Simulation summary

DFT (PBEsol) gives Pca2₁ Hf0.5Zr0.5O2 with 6.25% Ce on the cation sites (coherently strained (111) film, -3% biaxial, disorder represented by one Hf15Zr15Ce2O64 quasirandom cell, single ferroelectric domain, 1-axis long, 3-axis parallel to the fluorite-referenced polarization) (remark: not checked against measurements) a piezoelectric constant e33 of -2.31 C/m², a piezoelectric constant e31 of -1.06 C/m², a piezoelectric constant e32 of -1.85 C/m², a piezoelectric constant e15 of -0.07 C/m² and a piezoelectric constant e24 of 0.88 C/m².

r2SCAN meta-GGA gives GaN (wurtzite), Dy content 16.7% of cation sites (cell and ions relaxed to zero stress, one Ga40Dy8N48 SQS cell, single ferroelectric domain) (remark: not checked against measurements) a piezoelectric constant e33 of 1.19 C/m², a piezoelectric constant e31 of -0.52 C/m², a piezoelectric constant e15 of -0.31 C/m² and a piezoelectric constant e31,f of a clamped film of -0.98 C/m².

DFT (PBEsol) gives wurtzite-structure AlN with 12.5% cation-site occupancy by silicon and 4.17% charge-compensating metal-site vacancies (cell and ions relaxed to zero stress, one Al40Si6N48 SQS cell, single ferroelectric domain) (remark: not checked against measurements) a piezoelectric constant e33 of 1.60 C/m², a piezoelectric constant e31 of -0.58 C/m², a piezoelectric constant e15 of -0.34 C/m² and a piezoelectric constant e31,f of a clamped film of -1.06 C/m².

r²SCAN+rVV10 gives wurtzite AlN with Y on 33.3% of the cation sites ((0001) film at +3% biaxial strain, one quasi-random Al32Y16N48 cell, single domain) (remark: not checked against measurements) a piezoelectric constant e33 of 2.51 C/m², a piezoelectric constant e31 of -0.60 C/m², a piezoelectric constant e15 of -0.21 C/m² and a piezoelectric constant e31,f of a clamped film of -2.00 C/m².

HSE06 hybrid DFT predicts that wurtzite GaN with 8.33% Zn and 4.17% Nb on the cation sublattice (cell and ions relaxed to zero stress, one Ga42Zn4Nb2N48 SQS cell, single ferroelectric domain) (remark: not checked against measurements) has a piezoelectric constant e33 of 0.82 C/m², a piezoelectric constant e31 of -0.39 C/m², a piezoelectric constant e15 of -0.26 C/m² and a piezoelectric constant e31,f of a clamped film of -0.62 C/m².

DFT-LDA gives wurtzite GaN with Mg on 4.17% of the cation sites and O on 4.17% of the anion sites (cell and ions relaxed to zero stress, one Ga46Mg2N46O2 SQS cell, single ferroelectric domain) (remark: not checked against measurements) a piezoelectric constant e33 of 0.86 C/m², a piezoelectric constant e31 of -0.48 C/m², a piezoelectric constant e15 of -0.33 C/m² and a piezoelectric constant e31,f of a clamped film of -0.70 C/m².

r²SCAN+rVV10 predicts that ZnO (wurtzite), Mg content 66.7% of cation sites ((0001)-oriented film at +2% biaxial strain, single Mg32Zn16O48 special quasirandom structure, monodomain) (remark: not checked against measurements) has a piezoelectric constant e33 of 2.35 C/m², a piezoelectric constant e31 of -0.68 C/m², a piezoelectric constant e15 of -0.33 C/m² and a piezoelectric constant e31,f of a clamped film of -3.35 C/m².

DFT (PBEsol) gives wurtzite GaN with La on 33.3% of the cation sites ((0001) film at +1% biaxial strain, one quasi-random Ga32La16N48 cell, single domain) (remark: not checked against measurements) a piezoelectric constant e33 of 1.33 C/m², a piezoelectric constant e31 of -0.96 C/m², a piezoelectric constant e15 of -0.62 C/m² and a piezoelectric constant e31,f of a clamped film of -1.62 C/m².